Co2Pd3Mn4 [C2/m]
functional: PET-OMat-S (machine-learned potential)
remark: without LO-TO splitting
maximum zone-center phonon frequency (no LO-TO splitting): 243 cm^-1

RuPtAl2 [P4/mmm]
functional: vdW-DF2
remark: without LO-TO splitting
maximum zone-center phonon frequency (no LO-TO splitting): 288 cm^-1